At the r2SCAN level, rhenium silicide (Re3Si4) (I4/mmm) (on the lattice of Mn3Si4) shows a density of electronic states g(E) within roughly 0.2 eV on either side of the Fermi level of 0.268 states/eV per atom.
At the PBEsol level, Nb3Rh2Pt (P4/mmm) shows a density of electronic states g(E) within roughly 0.2 eV on either side of the Fermi level of 0.832 states/eV per atom, a G_VRH of 96.99 GPa, an E_Hill of 257.4 GPa, a c11 of 419.4 GPa, a c12 of 132.6 GPa and a c13 of 178.6 GPa.
At the r2SCAN level, the W-Pt-Cd compound WPtCd (P4/nmm) (+1.5% biaxial strain in the (001) plane) shows a density of electronic states g(E) within roughly 0.2 eV on either side of the Fermi level of 0.479 states/eV per atom, an E(ε) − E(0) of 9.139 meV/atom and an average in-plane stress (tensile positive) of 5.272 GPa.
At the MS2 level, barium silver copper antimonide (Ba2AgCuSb2) (P-6m2) (on the lattice of Ba2AgCuAs2) shows a density of electronic states g(E) within roughly 0.2 eV on either side of the Fermi level of 0.165 states/eV per atom.
At the PBEsol level, the Ca-Cd compound CaCd3 (Pm-3m) shows a density of electronic states g(E) within roughly 0.2 eV on either side of the Fermi level of 0.570 states/eV per atom, an average band velocity magnitude at EF of 8.010 10⁵ m/s, a free-carrier plasma energy averaged over all directions of 7.491 eV and a ρ × λ (directional average) of 8.754 10⁻¹⁶ Ω m².
At the optB88-vdW level, copper oxide (Cu2O) (Fm-3m) shows a density of electronic states g(E) within roughly 0.2 eV on either side of the Fermi level of 1.421 states/eV per atom and an average band velocity magnitude at EF of 1.051 10⁵ m/s.
According to r²SCAN+SOC, the Ti-Pt-Pd compound TiPt6Pd (P4/mmm) (at 15 GPa) has a density of electronic states g(E) within roughly 0.2 eV on either side of the Fermi level of 0.839 states/eV per atom.
According to PBEsol, the Pd-Pb compound Pd5Pb (C2/m) has a density of electronic states g(E) within roughly 0.2 eV on either side of the Fermi level of 0.666 states/eV per atom, a G_VRH of 44.52 GPa, an E_Hill of 123.1 GPa, a Voigt-Reuss-Hill Poisson ratio ν_VRH of 0.383, a speed of sound (longitudinal, polycrystalline) of 4.246 km s⁻¹ and an isotropic aggregate VS of 1.851 km s⁻¹.
According to PBEsol, the Y-Pd-Al compound YPd2Al (P6_3/mmc) (at 12 GPa) has a density of electronic states g(E) within roughly 0.2 eV on either side of the Fermi level of 0.523 states/eV per atom.
According to WC, the La-Sc-Ni-Ga compound LaScNi2Ga2 (P-3m1) (on the lattice of LaScNi2Sn2) (remark: doubtful: a control may not isolate what it is meant to, or may not be quite as described) has a density of electronic states g(E) within roughly 0.2 eV on either side of the Fermi level of 0.790 states/eV per atom.
According to r²SCAN+SOC, zirconium copper phosphide (ZrCu5P) (P4/mmm) (on the lattice of ZrIr5P) has a density of electronic states g(E) within roughly 0.2 eV on either side of the Fermi level of 0.668 states/eV per atom.
According to PBEsol, the Sc-Ni-Cu compound Sc3NiCu2 (Cmmm) (at 6 GPa) has a density of electronic states g(E) within roughly 0.2 eV on either side of the Fermi level of 0.667 states/eV per atom.
According to r2SCAN, the Ta-Co-Ni-Cu compound TaCoNiCu (Pmmm) has a density of electronic states g(E) within roughly 0.2 eV on either side of the Fermi level of 1.218 states/eV per atom and an average band velocity magnitude at EF of 2.000 10⁵ m/s.
At the HSE06 level, titanium molybdenum silicide (TiMo2Si6) (C222) shows a density of electronic states g(E) within roughly 0.2 eV on either side of the Fermi level of 0.175 states/eV per atom.
According to r2SCAN, MnP-type WP (Pnma) has a density of electronic states g(E) within roughly 0.2 eV on either side of the Fermi level of 0.365 states/eV per atom.
According to LAK, the Cu-Nb-Al compound CuNbAl2 (P4/mmm) has a density of electronic states g(E) within roughly 0.2 eV on either side of the Fermi level of 0.256 states/eV per atom and an average band velocity magnitude at EF of 6.117 10⁵ m/s.
According to HSE06, the Zr-Co compound Zr2Co (I4/mmm) has a density of electronic states g(E) within roughly 0.2 eV on either side of the Fermi level of 0.522 states/eV per atom, a spin polarization ratio near the Fermi energy of -13.63 %, a G_VRH of 64.40 GPa, an E_Hill of 161.8 GPa, a c11 of 204.2 GPa and a c12 of 59.30 GPa.
According to WC, the Cu-In compound Cu2In (Cmcm) (+0.5% biaxial strain in the (001) plane) has a density of electronic states g(E) within roughly 0.2 eV on either side of the Fermi level of 0.282 states/eV per atom.
At the r2SCAN level, the Au-Cu-Sn-In compound Au2Cu2SnIn (I4mm) shows a density of electronic states g(E) within roughly 0.2 eV on either side of the Fermi level of 0.278 states/eV per atom.
According to r²SCAN+SOC, niobium carbide (Nb3C2) (R-3c) has a density of electronic states g(E) within roughly 0.2 eV on either side of the Fermi level of 0.504 states/eV per atom.
According to r2SCAN, the Ag-Pt compound Ag5Pt (Cmmm) has a density of electronic states g(E) within roughly 0.2 eV on either side of the Fermi level of 0.248 states/eV per atom.
At the LDA level, GeNi3Si2 (P4mm) shows a density of electronic states g(E) within roughly 0.2 eV on either side of the Fermi level of 0.534 states/eV per atom.
According to vdW-DF3-opt1, InZr4O2Se (P-6m2) has a density of electronic states g(E) within roughly 0.2 eV on either side of the Fermi level of 0.624 states/eV per atom.
At the PBEsol level, CrB-type MoB (+0.5% biaxial strain in the (010) plane) shows a density of electronic states g(E) within roughly 0.2 eV on either side of the Fermi level of 0.446 states/eV per atom, an average band velocity magnitude at EF of 5.852 10⁵ m/s, an E(ε) − E(0) of 0.950 meV/atom and an average in-plane stress (tensile positive) of 2.910 GPa.
According to AM05+SOC, the Hf-Cu compound HfCu3 (Pm-3m) (on the lattice of VCu3) has a density of electronic states g(E) within roughly 0.2 eV on either side of the Fermi level of 1.014 states/eV per atom.
At the r²SCAN+SOC level, barium silver aluminum sulfide (BaAg2AlS4) (I222) shows a density of electronic states g(E) within roughly 0.2 eV on either side of the Fermi level of 0.362 states/eV per atom.
According to r2SCAN, A15 AuV3 (Pm-3n) (+1.6% biaxial strain in the (110) plane, other dimensions held) has a density of electronic states g(E) within roughly 0.2 eV on either side of the Fermi level of 1.649 states/eV per atom, an E(ε) − E(0) of 10.04 meV/atom and an average in-plane stress (tensile positive) of 6.855 GPa.
At the LDA level, MoTiGe2Si2 (Amm2) (+2% uniaxial strain along [001]) shows a density of electronic states g(E) within roughly 0.2 eV on either side of the Fermi level of 0.438 states/eV per atom, an E(ε) − E(0) of 5.347 meV/atom and a uniaxial tensile stress (negative in compression) of 5.993 GPa.
According to PBEsol, C15b Ni5Hf has a density of electronic states g(E) within roughly 0.2 eV on either side of the Fermi level of 1.163 states/eV per atom, a spin polarization ratio near the Fermi energy of -9.38 % and a largest single-site spin moment (m_max) of 0.123 μ_B.
At the PBEsol level, platinum boride (PtB) (P6_3/mmc) shows a density of electronic states g(E) within roughly 0.2 eV on either side of the Fermi level of 0.502 states/eV per atom and an average band velocity magnitude at EF of 5.310 10⁵ m/s.
According to optB88-vdW, the Ca-Co-Ni-In compound Ca2CoNiIn4 (Amm2) (on the lattice of Ca2NiAuIn4) has a density of electronic states g(E) within roughly 0.2 eV on either side of the Fermi level of 0.719 states/eV per atom, a spin polarization ratio near the Fermi energy of -20.56 % and a largest single-site spin moment (m_max) of 0.518 μ_B.
At the HISS level, the Mg-Pt-Zn compound MgPtZn (Amm2) shows a density of electronic states g(E) within roughly 0.2 eV on either side of the Fermi level of 0.207 states/eV per atom.